Calculated properties

Formula, System, Functional, Minimum B-N bond distance at the defect site [Å], Total spin moment m_spin [μB]
wurtzite AlN, "B atom occupying an Al lattice site neighboring an Y atom occupying an Al lattice site, Cs geometry, charge q = 0", r²SCAN, 1.471, 0